Computed values

At the r²SCAN+SOC level, Sb substituting for Ge (site 2 of 3) in Sr2Pd3InGe4 in C222 (1 in 12) (remark: doubtful: it includes the strain energy of another functional's geometry) shows a substitution energy of -0.09 eV.
According to rVV10, Bi_Si in AlB2-type YSi2 (site fraction 1/16) (remark: doubtful: it includes the strain energy of another functional's geometry) has a substitution energy of 1.75 eV.
At the GGA-PBEsol level, Cr_Cu in L12 PtCu3 (site fraction 1/24) shows a substitution energy of 0.44 eV.
At the GGA-PBEsol level, Be substituting for Ni in Ni in Fm-3m (1 in 27) shows a substitution energy of -0.72 eV.
According to GGA-PBEsol, Pb_Te (site 1 of 5) in Ga7Te10 in R32 (site fraction 1/20) has a substitution energy of 1.63 eV.
According to DFT-LDA, Bi_Si in PtSi2 in Pnnm (site fraction 1/16) (remark: doubtful: it includes the strain energy of another functional's geometry) has a substitution energy of 1.12 eV.
According to AM05, Bi_Ge in YAlGeO5 in Pbam (site fraction 1/4) (remark: doubtful: it includes the strain energy of another functional's geometry) has a substitution energy of 4.23 eV.
At the TM level, Br_Se (site 3 of 3) in Ti5Se8 in C2/m (site fraction 1/16) (remark: doubtful: it includes the strain energy of another functional's geometry) shows a substitution energy of 0.21 eV.
According to DFT-LDA, Bi_Ti in MAX-phase Ti2GaN (site fraction 1/16) (remark: doubtful: it includes the strain energy of another functional's geometry) has a substitution energy of 5.61 eV.
According to r²SCAN+SOC, Au_Cu in Zr4CuAs in P4/mcc (site fraction 1/4) (remark: doubtful: it includes the strain energy of another functional's geometry) has a substitution energy of -1.15 eV.
At the SevenNet-0 (machine-learned potential) level, Cu_Pt (4-fold site) in Y2Pt3PdGe4 in C222 (site fraction 1/9) shows a substitution energy of 0.87 eV.
At the GGA-PBEsol level, Bi substituting for Pb (site 2 of 3) in Pb3Sn2HgTe6 in Pm (1 in 6) shows a substitution energy of 0.23 eV.
At the PET-OMat-S (machine-learned potential) level, Sb_Bi in La2Sc2Bi2P in I4/mmm (site fraction 1/10) shows a substitution energy of -0.44 eV.
At the BEEF-vdW level, Ge_Si in HfNi2Si2 in I4/mmm (site fraction 1/18) shows a substitution energy of 0.79 eV.
According to SevenNet-l3i5 (machine-learned potential), Pd_Ge in full-Heusler MnCo2Ge (site fraction 1/8) has a substitution energy of 0.72 eV.
At the MACE-MPA-0 (machine-learned potential) level, Ge_Ni in ZrNi2Si2 in I4/mmm (site fraction 1/10) shows a substitution energy of 1.98 eV.